r²SCAN run on CuSe2 (space group Pnnm), (100) surface, ending in Se over Cu finished: surface energy = 0.47 J m-2
r²SCAN run on Ga2PdMg3Y3 (space group P-62m, hexagonal), (10-10)-oriented surface, top layer Y, then Ga finished: surface energy = 1.40 J m-2
r²SCAN run on Ir3V (space group Pm-3m, cubic), (110)-oriented surface, top layer half a layer of Ir, then VIr finished: surface energy = 3.30 J m-2
r²SCAN run on TmIr2 (space group Fd-3m), (100) surface, ending in half a plane of Ir over Tm finished: surface energy = 2.26 J m-2
r²SCAN run on Cr2Y2Si2C (space group C2/m, monoclinic), (001)-oriented surface, top layer Si, then Y finished: surface energy = 1.45 J m-2
r²SCAN run on AgPt5Si (space group P4/mmm, tetragonal), (100)-oriented surface, top layer half a layer of Pt2Ag, then Pt3Si finished: surface energy = 1.78 J m-2
r²SCAN run on BaN2 (space group C2/c), (001) surface, ending in half a plane of N over half a plane of N and Ba finished: surface energy = 0.83 J m-2
r2SCAN+rVV10 run on In4As3Te (space group I-42m, tetragonal), (102)-oriented surface, top layer In, then In2As3Te finished: surface energy = 0.49 J m-2
r2SCAN+U run on Cr2Te4O11 (space group P21/c, monoclinic), (100)-oriented surface, top layer O, then Te, O and O finished: surface energy = 0.74 J m-2
r²SCAN run on NbHfC2 (space group R-3m, rhombohedral), (0001)-oriented surface, top layer half a layer of Hf, then C finished: surface energy = 3.99 J m-2
r²SCAN run on AgMg2Sr (space group Cmcm, orthorhombic), (010)-oriented surface, top layer Sr, then 2 Mg finished: surface energy = 0.59 J m-2
r2SCAN+U+rVV10 run on C8H16Mn3N6O16 (space group P-1, triclinic), (110)-oriented surface, top layer half a layer of H, then half a layer of H and OH finished: surface energy = 0.24 J m-2